{"formula": "silicon", "case": "C–Te defect pair (C_Si–Te_Si), charge +1, spin 1/2, about C3v symmetry, nucleus: Si with 4 Si at 2.36 Å, 9.24 Å from the atom with the most spin, mean of 3 alike", "xc": "hybrid DFT (HSE06)", "remark": "sensitive to the k-mesh; the isotropic part lacks core polarization", "weakest principal silicon-29 hyperfine coupling [MHz]": -4.20, "²⁹Si hyperfine parameter A2 (principal values ordered by magnitude) [MHz]": -4.39, "²⁹Si principal hyperfine coupling constant of largest magnitude [MHz]": -5.08}
{"formula": "beta-gallia", "case": "Be–Cl defect pair (Be_Ga–Cl_O), energetically preferred configuration in each charge state", "xc": "hybrid DFT (HSE06)", "remark": "the supercell may bias an open shell's anisotropy; not checked against measurements", "formation energy change ΔE_form at the VBM for defect charge +1 and a -1.5% hydrostatic change in cell volume [meV]": 56, "formation energy change ΔE_form at the VBM for defect charge +1 and a +1.5% hydrostatic change in cell volume [meV]": -56, "formation energy at +2% (001) biaxial strain relative to the unstrained crystal, charge state +1, Fermi level at the valence band maximum [meV]": 57, "strain-induced shift in formation energy for charge state q = +1 with EF at the valence band maximum, uniaxial stress along [100], ε = -1% [meV]": 15, "strain-induced shift in formation energy for charge state q = +1 with EF at the valence band maximum, uniaxial stress along [100], ε = +1% [meV]": -16}